formula & space group & case & functional & remark & highest optical phonon frequency at Γ [cm-1] \\
\hline
HgPb$_{3}$Se$_{3}$Te & R3m, no. 160 & P = 8 GPa & GFN1-xTB (tight binding) & without LO-TO splitting & 169 \\
ordered GaP$_{0.2}$As$_{0.6}$Sb$_{0.2}$ & R3m, no. 160 & - & PBEsol & without LO-TO splitting & 348 \\
WMoRu2 & Pmmm & - & PET-OMat-S (machine-learned potential) & without LO-TO splitting & 201 \\
ordered SnS$_{0.2}$Se$_{0.4}$Te$_{0.4}$ & R3m, no. 160 & at the lattice parameters of Pb$_{5}$SSe$_{2}$Te$_{2}$ & PBEsol & without LO-TO splitting & 182 \\
Pb2TiSnO6 & P4mm & - & PBEsol & without LO-TO splitting & 731 \\
BaPtF$_{6}$ & R-3m, no. 166 & - & PBEsol & without LO-TO splitting & 595 \\
LaPtAs & I4$_{1}$md, no. 109 & +1.5% equibiaxial strain in (110) & r2SCAN & without LO-TO splitting & 218 \\
In2Al2PAs3 & Cm & - & PET-OMat-S+D3(BJ) (machine-learned potential) & without LO-TO splitting & 394 \\
TeAsCl & P6$_{3}$mc, no. 186 & uniaxially strained by +1.2% along [1-100] & rVV10 & without LO-TO splitting & 242 \\
CS14 & R-3m & at 1.5 GPa & r²SCAN+D3(BJ) & without LO-TO splitting & 1551 \\
CsScS$_{2}$O$_{8}$ & P-3m1, no. 164 & at the lattice parameters of RbScS$_{2}$O$_{8}$ & r2SCAN & without LO-TO splitting & 1306 \\
NaMnSe$_{2}$ & I-4m2, no. 119 & - & MACE-MPA-0 (machine-learned potential) & without LO-TO splitting & 250 \\